CaMg5As4 [P-3m1], -3% (10-10) biaxial strain
functional: r2SCAN meta-GGA
energy difference ΔE with respect to the unstrained lattice: 13.75 meV atom⁻¹
average in-plane normal stress (+ tensile, − compressive): -3.464 GPa

Zr2Cd3 [P4/nmm]
functional: HSE06 hybrid DFT
frequency of the lowest Γ-point optical mode (negative values denote imaginary frequencies): 42.54 cm⁻¹

SrPbTi2SnO8 [Cm]
functional: HSE06 hybrid DFT
calculated energy gap: 3.57 eV

Hf4W [I4/m]
functional: DFT (PBEsol)
frequency of the lowest Γ-point optical mode (negative values denote imaginary frequencies): 59.32 cm⁻¹

Ti2Pt2Ni2InAl [P-4m2], at 3 GPa
functional: r2SCAN meta-GGA
cell volume per atom: 14.4 Å³/atom

ZnY2O4 [Cmcm]
functional: RS-DDH
calculated energy gap: 5.06 eV

BaCaTe2 [P4/mmm]
functional: DFT-LDA
calculated energy gap: 1.60 eV

SnSi6C [Pm], -0.75% (100) biaxial strain
functional: DFT (PBEsol)
calculated energy gap: 0.00 eV